Simulation summary

According to GGA-PBEsol, SnMn3STe3 in P3m1 has a volume of 30 A^3/atom.
At the SOGGA11 level, hexagonal Al2Ag3Ta in P63/mmc, No. 194 shows a volume of 18 A^3/atom.
According to PET-MAD-S 1.6 (machine-learned potential), hexagonal PtSrO3 in P63/mmc, No. 194 has a volume of 14 A^3/atom.
According to r²SCAN, rhombohedral MgPb3Se4 in R-3m, No. 166 (-0.75% uniaxial strain along [1-100]) has a volume of 27 A^3/atom.
According to GGA-PBEsol, tetragonal Nb4N3 has a volume of 12 A^3/atom.
According to MACE-MPA-0+D3(BJ) (machine-learned potential), AgCuBi2O2S2 in P-4m2 has a volume of 17 A^3/atom.
At the MACE-MPA-0 (machine-learned potential) level, orthorhombic SnAg2S2Te in Cmc21, No. 36 shows a volume of 28 A^3/atom.
At the GGA-PBEsol level, rhombohedral ZnRu4Hf3 in R-3m, No. 166 shows a volume of 16 A^3/atom.